Crystal; Space group; Functional; Remark; Result
YDyRb2Te4; P2/m; r2SCAN+rVV10 shifted to the HSE06 gap; 4f levels left out; "calculated E_onset − E_g 0.93 eV; direct absorption onset at α = 10 μm⁻¹ 2.95 eV; direct absorption coefficient at 589 nm 0.00 per μm; maximum theoretical PV efficiency for a 0.5-micrometer-thick absorber (direct absorption only) 3.8 %"
Ga2AuPdSr; I-4m2; DFT-r2SCAN; -; density of states at the Fermi level 0.40 per eV per atom
Fe2CaGe3; Cmcm; DFT-r2SCAN; -; "Fermi-level DOS projected onto Ca 3d orbitals (per eV per Ca atom) 0.086; Fermi-level DOS projected onto Fe 3d orbitals (per eV per Fe atom) 0.29; Fermi-level DOS projected onto Ge 4s orbitals (per eV per Ge atom) 0.016; Fermi-level DOS projected onto Ge 4p orbitals (per eV per Ge atom) 0.079"
La4Sb2N2S; C2/m; r2SCAN+rVV10; -; product of resistivity and electron mean free path along the least favourable axis 447 ×10⁻¹⁶ Ω m²